Simulation summary

* Ca1 Ir4 Si3 [P4/mmm, No. 123]: DFT (r2SCAN) magnetization M 0.00 μB per atom
* Cu3 K1 Te2 [C2/m, No. 12]: r2SCAN+rVV10 magnetization M 0.00 μB per atom
* Y3Sb2Te [P-3m1]: DFT (r2SCAN) magnetization M 0.00 μB per atom
* Cu1 Mn2 Pd5 [Cmmm, No. 65]: DFT (r2SCAN) (remark: the magnetic order is undecided) magnetization M 0.00 μB per atom
* Ga3 Gd1 Zn1 [Pm-3m, No. 221]: r2SCAN+rVV10 (remark: the magnetic order is undecided) magnetization M 0.47 μB per atom
* Ag1 Cu4 Sm1 [F-43m, No. 216]: DFT (r2SCAN) (remark: 4f moments left out) magnetization M 0.00 μB per atom
* Cs6 P1 Rb1 [C2/c, No. 15]: DFT (r2SCAN) (remark: the magnetic order is undecided) magnetization M 0.05 μB per atom
* B1 S3 Th4 [Cmmm, No. 65]: DFT (r2SCAN) magnetization M 0.00 μB per atom